First-principles data

Calculations on Mn4GaSnC2 (P-6m2) with r²SCAN yield a field gradient Vzz (C) of 0.46 ×10²¹ V/m² and a field gradient's asymmetry (C) of 0.00.

Calculations on Y8Te3Se3S (R-3m) with r2SCAN+rVV10 yield an interband ε2 (0.5 eV) of 82, an interband ε2 (0.75 eV) of 38, an interband ε2 (1 eV) of 24, an interband ε2 (1.25 eV) of 19, an interband ε2 (1.5 eV) of 15 and an interband ε2 (2 eV) of 11.

Calculations on the Y-Co-Zn compound YCo6Zn6 (Immm) with r²SCAN yield a formation energy of -0.15 eV/atom.

With r²SCAN, we obtain for LaNpO4(OH)2 (P-1) a distance to the next conduction band of 0.63 eV, a hole mass of 3.0 m_e, a hole density of states mass of 4.8 m_e, an effective density of valence states at 300 K of 2.6e+20 per cm³ and a distance to the next valence band of 0.26 eV.

Calculations on lithium lead yttrium fluoride (LiPbYF6) (P-31c) with r2SCAN shifted to the HSE06 gap + SOC yield a refractive index at long wavelengths of 1.58, an electronic permittivity of 2.49, a refractive index at 589 nm of 1.60, a birefringence at long wavelengths of 0.004, a birefringence at 589 nm of 0.004 and a Abbe number of 45.

With r2SCAN shifted to the HSE06 gap + SOC, we obtain for thallium lead lanthanum bromide (TlPbLaBr6) (P-31c) an onset of direct absorption at 1 per μm of 3.89 eV, a calculated onset above band gap of 0.02 eV, an onset of direct absorption at 10 per μm of 4.27 eV, a direct absorption at 589 nm of 0.00 per μm and an efficiency of an ideal solar cell 0.5 μm thick by direct absorption of 0.1 %.

With r2SCAN+U, we obtain for CaFe4(PO4)4 (P-1) a net magnetic moment of 0.00 μB/atom.

With r²SCAN, we obtain for Ce2PuSb2N2 (C2/m) a nearest neighbours (Pu–N) of 2.26 Å, a nearest neighbours (Ce–N) of 2.27 Å and a nearest neighbours (Pu–Sb) of 3.08 Å.